Computed values

formula, symmetry, case, expt., theory, remark, result
hexagonal AlB2, "P6/mmm, no. 191", -, -, vdW-DF2, -, V/N 9 Å³/atom
ZnNi3S4, P-43m, -, -, DFT-HSE06, -, DOS near E_F (about ±0.2 eV) 0.372 states/eV per atom
rhombohedral ordered Cd0.5Hg0.5Se0.5Te0.5, "R3m, no. 160", -, -, r²SCAN+rVV10, -, formation energy per atom -0.4 eV per atom
LaYCo2CSi2, Cm, -, -, DFT-r2SCAN, -, formation energy per atom -0.6 eV per atom
PtSeTe, -, two-dimensional crystal, -, r²SCAN+rVV10, -, ionisation energy 5.6 eV
tetragonal Sr2RuZnO6, "I4/m, no. 87", -, -, SevenNet-0 (machine-learned potential), -, formation energy per atom -1.9 eV per atom
AsFCl2, Cm, at 1 GPa, -, rev-vdW-DF2, -, V/N 23 Å³/atom
monoclinic Ti7Mn2, "C2/m, no. 12", biaxially strained by -0.8% in the (001) plane, -, SevenNet-l3i5 (machine-learned potential), -, E(ε) − E(0) 0.915 meV per atom; average in-plane stress (tensile positive) -1.172 GPa
FeNi2S4, C2/m, -, -, DFT-r2SCAN, doubtful: it relaxed to a cell whose proportions differ from the given one's by over 8%, bulk modulus B 80 GPa
β-SnS, "Cmcm, no. 63", "uniaxial [010] strain of +1.6%, laterally clamped", "unstrained SnS (orthorhombic): refractive index = 3.6 (single crystal, infrared, extrapolated to zero wavelength, excluding lattice and free-carrier parts, infrared reflection)", DFT (LDA), -, E_onset (α = 10 μm⁻¹) 1.310 eV; reflectivity at 589 nm 55.45 %; refractive index n (λ = 589 nm) 5.320; extinction coefficient at 589 nm 2.797; refractive index n (λ = 193 nm) 1.042; extinction coefficient at 193 nm 2.023
orthorhombic Sr3PbH2, "Cmcm, no. 63", -, -, DFT-r2SCAN, -, calculated minimum vertical band gap 0.402 eV
trigonal TiSnTaS6, "P3m1, no. 156", "ε_[11-20] = -0.5%, uniaxial", -, HSE06+D3(BJ), -, V/N 19 Å³/atom
monoclinic C4O2Se4, "P21/c, no. 14", biaxially strained by +1.5% in the (010) plane, -, HSE06+D3, -, calculated minimum vertical band gap 3.573 eV; directional harmonic mean hole mass ⟨1/m_h*⟩⁻¹ 4.000 m0; E(ε) − E(0) 0.551 meV per atom; average in-plane stress (tensile positive) 0.354 GPa
AsS2, P-3m1, -, -, DFT-PBEsol, -, DOS near E_F (about ±0.2 eV) 0.444 states/eV per atom
ScTaC2, Pmmn, -2% uniaxial strain along [100], -, DFT-r2SCAN, -, maximum first-shell bond length around scandium 2.340 Å; ⟨ε_⊥⟩ 0.397 %
cubic NaLuCo4O8, "F-43m, no. 216", -, -, rSCAN, -, CBM effective mass 0.92 m0
Ga2Bi2S5, P-3m1, on the lattice of Ga2Bi2Se5, -, rev-vdW-DF2, doubtful, DOS near E_F (about ±0.2 eV) 0.197 states/eV per atom
tetragonal ordered ZnSe0.8Te0.2, "I4/mmm, no. 139", -, -, WC, doubtful: it includes the strain energy of another functional's geometry, formation energy per atom -0.3 eV per atom
orthorhombic Hf3NbCN2, "Imm2, no. 44", -, -, DFT-r2SCAN, -, DOS near E_F (about ±0.2 eV) 0.407 states/eV per atom
dolomite-type Mg0.5Cd0.5CO3, -, "uniaxial [11-20] strain of -4.5%, laterally clamped", -, mBJ, -, calculated minimum vertical band gap 7.303 eV
monoclinic Ge2Se5, "C2/m, no. 12", -, -, r²SCAN0, -, calculated electronic band gap 2.3 eV
tetragonal KBiRu2O6, "P4/mmm, no. 123", -, -, DFT-PBEsol, -, elastic constant C33 397.2 GPa; elastic constant C44 68.99 GPa; ν_H 0.321; aggregate compressional wave velocity V_P 6.342 km/s; S-wave velocity of the polycrystalline material 3.255 km/s; Debye temperature (elastic) 474.4 K
L10 FeNi2Ga, I4/mmm, -, -, DFT-PBEsol, without LO-TO splitting, highest Γ-point phonon frequency 277 1/cm
tetragonal NbMo8, "I4/mmm, no. 139", biaxially strained by +0.5% in the (001) plane, -, DFT-r2SCAN, -, DOS near E_F (about ±0.2 eV) 0.529 states/eV per atom; E(ε) − E(0) 1.325 meV per atom; average in-plane stress (tensile positive) 2.577 GPa
orthorhombic MnFe2Si3, "Cmmm, no. 65", -, -, PBEsol+SOC, -, calculated electronic band gap 0.0 eV
PbCdSe2, P3m1, at 4 GPa, -, DFT (LDA), doubtful, CBM effective mass 0.21 m0
rhombohedral Sc2BiS, "R-3m, no. 166", -, -, DFT-HSE06, -, elastic constant C13 62.36 GPa; elastic constant C33 143.3 GPa; elastic constant C44 63.70 GPa; ν_H 0.252; aggregate compressional wave velocity V_P 4.821 km/s; S-wave velocity of the polycrystalline material 2.774 km/s
rhombohedral Ti2CoNiSi2, "R3m, no. 160", biaxially strained by +1% in the (0001) plane, -, DFT-PBEsol, -, V/N 14 Å³/atom
cubic ZnTe, -, -, hole mass = 0.6 m_e (300 K), MS-B86bl, -, directional harmonic mean hole mass ⟨1/m_h*⟩⁻¹ 0.196 m0
orthorhombic InCuPbS3, "Cmcm, no. 63", -, -, PET-OMat-S (machine-learned potential), without LO-TO splitting, highest Γ-point phonon frequency 305 1/cm
monoclinic ordered TiPtS1.5Se2.5, "Pm, no. 6", -, -, r²SCAN+rVV10, -, E_onset (α = 10 μm⁻¹) 1.189 eV; reflectivity at 589 nm 46.17 %; refractive index n (λ = 589 nm) 3.679; refractive index n (λ = 193 nm) 1.671; extinction coefficient at 193 nm 1.186
orthorhombic LiAlZr2O6, "Pmm2, no. 25", -, -, DFT-r2SCAN, -, V/N 13 Å³/atom